Computed values

TiAu4 [I4/m] | HSE06 | atomic volume: 16.9 Å³ per atom
Ta2Pb [I4/mmm] | PBEsol | C13: 104.6 GPa | C33: 239.5 GPa | C44: 89.46 GPa | ν_VRH: 0.285 | longitudinal sound speed in the polycrystalline material: 4.041 km s⁻¹ | isotropic aggregate V_S: 2.216 km s⁻¹